Simulation summary

compound & space group & system & theory & remark & electron affinity [eV] \\
\hline
SrLi$_{2}$AsH & #63 & (100) slab, film thickness 8.4 Å & LDA & - & 2.58 \\
Ga5N2As2Sb & R3m & (11-20) surface, 5.6 Å film & r2SCAN+D3(BJ) & - & 4.36 \\
RbGeSbBr$_{6}$ & #149 & (11$\bar{2}$0) slab, film thickness 7.2 Å & sX-LDA & - & 3.76 \\
Ge$_{5}$S$_{2}$SeTe$_{2}$ & #8 & (010) slab, film thickness 5.9 Å & WC & - & 4.40 \\
CdKRbO$_{2}$ & #107 & (100) slab, film thickness 8.0 Å & LDA & - & 1.53 \\
ZnCd$_{5}$S$_{2}$Se$_{4}$ & #157 & (10$\bar{1}$0) slab, film thickness 18.9 Å & PBEsol & - & 4.55 \\
Mo$_{3}$WSe$_{4}$Te$_{4}$ & #8 & nanosheet, 2-layer slab & HSEsol & doubtful & 4.65 \\
Ga$_{3}$PAs$_{2}$ & #20 & (110) slab, film thickness 15.9 Å & HISS+SOC & - & 3.73 \\
RbC & #62 & (010) slab, film thickness 11.7 Å & r2SCAN & - & 0.47 \\
SnSiGe$_{2}$ & #164 & (10$\bar{1}$0) slab, slab thickness 3.6 Å, H-passivated & r2SCAN+SOC & - & 3.47 \\
ZnBeS$_{2}$ & #31 & (010) slab, film thickness 7.2 Å & r2SCAN & - & 2.69 \\
ZrGeSeTe$_{3}$ & #36 & nanosheet, number of layers: 1 & HSE06+D3 & - & 3.67 \\